Calculated properties

compound  space group  case  method  remark  result
Cd2SeTe  R3m  Al_Cd (next to 3 Se and 1 Te), 1 of 14 replaced  PBE+D4  doubtful: it includes the strain energy of another functional's geometry  ΔE_sub 0.47 eV
titanium indium oxide (TiInO3)  R3c  -  RPBE  doubtful: it includes the strain energy of another functional's geometry  formation energy from the elements -2.04 eV atom⁻¹
aluminum gallium arsenide (AlGa2As3)  Cmc21  -  r²SCAN  -  calculated smallest direct gap 1.458 eV
Ti2Pt2GeSi  R3m  Ge_Ti^× (site 1 of 2), supercell size: 24 atoms, reference: pure elements  PET-MAD-S 1.6+D3(BJ) (machine-learned potential)  -  defect formation energy 2.47 eV
B2 CoFe  Pm-3m  Mn substituting for Fe, 1 in 16  PBE  doubtful  D(E) averaged from about 0.4 eV below to about 0.4 eV above EF 0.590 states/eV per atom; spin polarization P close to the Fermi level -46.28 %
tungsten molybdenum nitride (W4MoN5)  Amm2  -  PBE  -  D(E) averaged from about 0.4 eV below to about 0.4 eV above EF 0.540 states/eV per atom
cobalt nickel silicide (CoNi3Si8)  Pm-3m  Sn_Si, 1 of 16 replaced  PBE  -  ΔE_sub 1.46 eV
barium zirconium lead oxide (Ba2ZrPbO6)  P4/mmm  -  LDA  -  mass density 7.499 g/cm³; average nearest-neighbour interatomic distance 2.253 Å; mean separation ⟨d⟩ between zirconium and its 6 closest neighbors 2.073 Å; mean separation ⟨d⟩ between lead and its 6 closest neighbors 2.127 Å